Computed values

Task: estimate the LDA result for ordered ZnSe₀.₆₂₅Te₀.₃₇₅ (P3m1) (remark: doubtful: it includes the strain energy of another functional's geometry).
Answer: heat of formation -0.52 eV/atom

Q: What does HSE06 give for Al2ScSn (P4/mmm) (remark: doubtful: it includes the strain energy of another functional's geometry)?
A: The heat of formation is -0.35 eV/atom.

Q: What does r2SCAN+SOC give for RhAgCu₄ (P4/mmm)?
A: The heat of formation is 0.08 eV/atom.

Task: estimate the HSE06 result for CuInNO (Pmc2₁).
Answer: heat of formation -0.09 eV/atom